Formula & System & Functional & Remark & Quadrupole coupling C_Q of ⁶⁷Zn [MHz] \\
\hline
a-InGaZnO$_4$ (low density, 4.75 g/cc) & Zn atom (bonded to 3 O; to 4 O without the defect; 2.95 Å from the defect) at an O vacancy holding two H (charge 0; as two H on metals; the missing O was bonded to 1 In and 3 Zn; nearest metals Zn at 1.9 Å, In at 2.0 Å, Zn at 2.1 Å, Zn at 2.9 Å and Zn at 3.1 Å) & LAK on r2SCAN geometries & such values missed their lab check; a learned potential made the glass & 46.8 \\